r2SCAN+D3(BJ) gives VSn2Se6 (space group C2/m) (+3% uniaxial strain along [010]) an electronic density of states near the Fermi level (within about 0.2 eV) of 0.314 states/eV per atom, a DOS spin polarization near EF of 69.66 %, a maximum spin magnetic moment on a single atom of 1.480 Bohr magnetons, a total energy per atom referenced to zero strain of 5.414 meV atom⁻¹ and an axial stress under uniaxial loading (tensile positive) of 2.385 GPa.

MGGAC gives RuRhCo6 (space group Pmm2) an electronic density of states near the Fermi level (within about 0.2 eV) of 0.928 states/eV per atom, a DOS spin polarization near EF of -39.10 % and a maximum spin magnetic moment on a single atom of 1.958 Bohr magnetons.

r2SCAN gives BaSrNiSbO6 (space group F-43m) (+2% equibiaxial strain in (001)) an electronic density of states near the Fermi level (within about 0.2 eV) of 0.172 states/eV per atom, a total energy per atom referenced to zero strain of 8.034 meV atom⁻¹ and a mean in-plane normal stress in the tension-positive convention of 5.314 GPa.

HSE06 predicts that Hf7Te (space group Fm-3m) has an electronic density of states near the Fermi level (within about 0.2 eV) of 0.903 states/eV per atom.

PBEsol predicts that scandium nitride (Sc3N) (space group R-3c) (-0.5% equibiaxial strain in (10-10)) has an electronic density of states near the Fermi level (within about 0.2 eV) of 1.304 states/eV per atom, a total energy per atom referenced to zero strain of 0.526 meV atom⁻¹ and a mean in-plane normal stress in the tension-positive convention of -0.937 GPa.

HSE06 predicts that Ta3W2 (space group I4/mmm) has an electronic density of states near the Fermi level (within about 0.2 eV) of 0.751 states/eV per atom, a Hill shear modulus of 47.24 GPa, an E_Hill of 133.1 GPa, an elastic stiffness c11 of 345.8 GPa, an elastic stiffness c12 of 171.9 GPa and an elastic stiffness c13 of 202.1 GPa. As measured, Ta0.6W0.4 (alloy, Im-3m) has a Young's modulus of 290 GPa (polycrystal, powder metallurgy, read from smoothed curve).

r2SCAN predicts that Hf4ZrCo5 (space group P4/mmm) (remark: doubtful) has an electronic density of states near the Fermi level (within about 0.2 eV) of 0.467 states/eV per atom and a DOS spin polarization near EF of 68.56 %.

HSE06 predicts that CrV3P4 (space group Pm) has an electronic density of states near the Fermi level (within about 0.2 eV) of 0.359 states/eV per atom.

BEEF-vdW gives scandium hafnium vanadium carbide (ScHf2VC4) (space group P2/m) (fixed ScHf2TaC4 cell) an electronic density of states near the Fermi level (within about 0.2 eV) of 0.210 states/eV per atom.

PBEsol predicts that titanium niobium carbide (TiNb3C3) (space group R3m) has an electronic density of states near the Fermi level (within about 0.2 eV) of 0.513 states/eV per atom.

HSE03 predicts that iron magnesium germanide (FeMg6Ge2) (space group P-62m) (-1.5% equibiaxial strain in (11-20)) has an electronic density of states near the Fermi level (within about 0.2 eV) of 0.284 states/eV per atom, a DOS spin polarization near EF of -20.52 % and a maximum spin magnetic moment on a single atom of 3.116 Bohr magnetons.

r2SCAN predicts that LaAg4Al3 (space group R-3m) (on the lattice of LaPd4Al3) has an electronic density of states near the Fermi level (within about 0.2 eV) of 0.364 states/eV per atom.

r2SCAN gives intermetallic Mn3Cu2Zn3 (space group Immm) an electronic density of states near the Fermi level (within about 0.2 eV) of 0.426 states/eV per atom, a DOS spin polarization near EF of -43.86 % and a maximum spin magnetic moment on a single atom of 3.853 Bohr magnetons.

MN15-L predicts that intermetallic NbMoPt6 (space group P4/mmm) has an electronic density of states near the Fermi level (within about 0.2 eV) of 0.644 states/eV per atom, a DOS spin polarization near EF of 80.42 % and a maximum spin magnetic moment on a single atom of 2.323 Bohr magnetons.

optB86b-vdW predicts that hafnium iridium copper silicide (Hf2Ir3CuSi4) (space group P-4m2) has an electronic density of states near the Fermi level (within about 0.2 eV) of 0.587 states/eV per atom.

r2SCAN-L predicts that NbMo2S3Se3 (space group P3m1) (uniaxial [1-100] strain of -1%) has an electronic density of states near the Fermi level (within about 0.2 eV) of 0.320 states/eV per atom.

AM05 predicts that B2 RhAl (space group Pm-3m) (+0.75% biaxial strain in the (001) plane) has an electronic density of states near the Fermi level (within about 0.2 eV) of 0.313 states/eV per atom, an average Fermi velocity of 5.196 10⁵ m/s, a total energy per atom referenced to zero strain of 1.645 meV atom⁻¹ and a mean in-plane normal stress in the tension-positive convention of 2.796 GPa.

PBEsol predicts that Sn4GeSi3 (space group P3m1) (at 3 GPa) has an electronic density of states near the Fermi level (within about 0.2 eV) of 0.280 states/eV per atom.

r2SCAN predicts that strontium nickel oxide (SrNi2O3) (space group Cmmm) has an electronic density of states near the Fermi level (within about 0.2 eV) of 0.422 states/eV per atom, a DOS spin polarization near EF of -40.62 % and a maximum spin magnetic moment on a single atom of 0.385 Bohr magnetons.

HSE06 predicts that TiGa7 (space group Fm-3m) has an electronic density of states near the Fermi level (within about 0.2 eV) of 0.483 states/eV per atom.

TM predicts that Sc5Ag4Al (space group P4/mmm) (+0.75% biaxial strain in the (100) plane) has an electronic density of states near the Fermi level (within about 0.2 eV) of 0.740 states/eV per atom.

PBEsol gives indium copper tin antimonide (In2Cu3SnSb3) (space group Cm) (uniaxial [010] strain of -3%) (remark: doubtful) an electronic density of states near the Fermi level (within about 0.2 eV) of 0.447 states/eV per atom and a total energy per atom referenced to zero strain of 1.090 meV atom⁻¹.

PBEsol gives intermetallic Nb3Cu4 (space group I4/mmm) an electronic density of states near the Fermi level (within about 0.2 eV) of 0.683 states/eV per atom.

BEEF-vdW predicts that intermetallic Sc3Pd2Hg (space group P4/mmm) has an electronic density of states near the Fermi level (within about 0.2 eV) of 0.816 states/eV per atom.